KCuAlF6 [Pnma, orthorhombic]; r2SCAN+U; nearest neighbours (Al–F): 1.79 Å; nearest neighbours (Cu–F): 1.88 Å; nearest neighbours (K–F): 2.79 Å
Zr6AgO [P-1, triclinic]; r2SCAN meta-GGA; nearest neighbours (Zr–O): 2.21 Å; nearest neighbours (Zr–Ag): 2.77 Å
ordered LiBr0.5Cl0.5 [P3m1, trigonal]; r2SCAN meta-GGA; nearest neighbours (Li–Cl): 2.36 Å; nearest neighbours (Li–Br): 2.49 Å
Na3Pd3In2 [P-62m, hexagonal]; r2SCAN meta-GGA; nearest neighbours (Pd–In): 2.80 Å; nearest neighbours (Na–Na): 2.96 Å
ZnInSb [Pnma]; r2SCAN+rVV10; nearest neighbours (Zn–Sb): 2.67 Å; nearest neighbours (Zn–In): 3.16 Å
Sr2Pt7AlP3 [I-4m2, tetragonal]; r2SCAN meta-GGA; nearest neighbours (Pt–P): 2.36 Å; nearest neighbours (Pt–Al): 2.76 Å; nearest neighbours (Pt–Pt): 2.76 Å; nearest neighbours (Sr–P): 3.08 Å
Pd5Cu2Au [I4/mmm, tetragonal]; r2SCAN meta-GGA; nearest neighbours (Cu–Au): 2.72 Å; nearest neighbours (Pd–Cu): 2.72 Å; nearest neighbours (Pd–Pd): 2.72 Å
Ag8Si [I4/mmm, tetragonal]; r2SCAN meta-GGA; nearest neighbours (Ag–Ag): 2.84 Å; nearest neighbours (Ag–Si): 2.86 Å
Sr3Ag5In6 [Pmmn, orthorhombic]; r2SCAN meta-GGA; nearest neighbours (Ag–In): 2.86 Å; nearest neighbours (Ag–Ag): 2.94 Å; nearest neighbours (Sr–Ag): 3.30 Å
Zr3Pt2 [P4/mbm, tetragonal]; r2SCAN meta-GGA; nearest neighbours (Zr–Pt): 2.76 Å
Sc2PdGa3 [Fmmm, orthorhombic]; r2SCAN meta-GGA; nearest neighbours (Pd–Ga): 2.49 Å; nearest neighbours (Sc–Ga): 2.95 Å; nearest neighbours (Sc–Pd): 2.96 Å
C20H20F6O4PS8 [P-1, triclinic]; r2SCAN+rVV10; nearest neighbours (C–H): 1.09 Å; nearest neighbours (C–O): 1.34 Å; nearest neighbours (C–C): 1.35 Å; nearest neighbours (P–F): 1.62 Å; nearest neighbours (C–S): 1.73 Å
RbYTiS4 [P21/m, monoclinic]; r2SCAN+rVV10; nearest neighbours (Ti–S): 2.21 Å; nearest neighbours (Y–S): 2.78 Å; nearest neighbours (Rb–S): 3.21 Å
YbPd3 [Pm-3m, cubic]; r2SCAN meta-GGA; nearest neighbours (Yb–Pd): 2.88 Å
BaZn2 [C2/m, monoclinic]; r2SCAN meta-GGA; nearest neighbours (Zn–Zn): 2.48 Å; nearest neighbours (Ba–Zn): 3.46 Å
Sr2CrO5 [C2/m, monoclinic]; r2SCAN meta-GGA; nearest neighbours (Cr–O): 1.63 Å; nearest neighbours (Sr–O): 2.29 Å
Sr2Zn3In5 [Ibam, orthorhombic]; r2SCAN meta-GGA; nearest neighbours (Zn–In): 2.63 Å; nearest neighbours (Sr–In): 3.41 Å
Ba5Mg2Sb5F [Cmcm]; r2SCAN+rVV10; nearest neighbours (Ba–F): 2.65 Å; nearest neighbours (Sb–Sb): 2.82 Å; nearest neighbours (Mg–Sb): 2.90 Å; nearest neighbours (Ba–Sb): 3.47 Å
Ca5Al2 [Ibam, orthorhombic]; r2SCAN meta-GGA; nearest neighbours (Ca–Al): 3.18 Å
NdB4 [P4/mbm, tetragonal]; r2SCAN meta-GGA; nearest neighbours (B–B): 1.69 Å; nearest neighbours (Nd–B): 2.78 Å
Hf2FeB2 [Cmmm, orthorhombic]; r2SCAN meta-GGA; nearest neighbours (B–B): 1.84 Å; nearest neighbours (Fe–B): 2.42 Å; nearest neighbours (Hf–B): 2.48 Å
Lu5Ir2 [C2/c, monoclinic]; r2SCAN meta-GGA; nearest neighbours (Lu–Ir): 2.70 Å
CuHgH2F6 [P21/c]; r2SCAN meta-GGA; nearest neighbours (H–F): 1.04 Å; nearest neighbours (Cu–F): 1.91 Å; nearest neighbours (Hg–F): 2.12 Å
ErNi9In2 [P4/mbm, tetragonal]; r2SCAN meta-GGA; nearest neighbours (Ni–Ni): 2.36 Å; nearest neighbours (Ni–In): 2.59 Å; nearest neighbours (Er–Ni): 2.98 Å
KBe3NiF9 [P-6c2, hexagonal]; r2SCAN+U; nearest neighbours (Be–F): 1.53 Å; nearest neighbours (Ni–F): 2.00 Å; nearest neighbours (K–F): 2.71 Å
NaTlCa2I6 [R3, rhombohedral]; r2SCAN+rVV10; nearest neighbours (Ca–I): 3.09 Å; nearest neighbours (Na–I): 3.20 Å; nearest neighbours (Tl–I): 3.38 Å
Li2AgPb [F-43m, cubic]; r2SCAN meta-GGA; nearest neighbours (Li–Ag): 2.90 Å; nearest neighbours (Li–Li): 2.90 Å; nearest neighbours (Li–Pb): 2.90 Å
Nb10Si6B [P-31m]; r2SCAN meta-GGA; nearest neighbours (Nb–B): 2.28 Å; nearest neighbours (Nb–Nb): 2.63 Å; nearest neighbours (Nb–Si): 2.63 Å
LaYTe2 [R3m]; r2SCAN+rVV10; nearest neighbours (Y–Te): 3.05 Å; nearest neighbours (La–Te): 3.16 Å
C6H9N3OS [P21/c, monoclinic]; r2SCAN+rVV10; nearest neighbours (C–S): 1.71 Å
CoAuSe4 [P2/m, monoclinic]; r2SCAN meta-GGA; nearest neighbours (Co–Se): 2.39 Å; nearest neighbours (Au–Se): 2.50 Å
HfCo2Si2 [I4/mmm]; r2SCAN meta-GGA; nearest neighbours (Co–Si): 2.22 Å; nearest neighbours (Hf–Si): 2.86 Å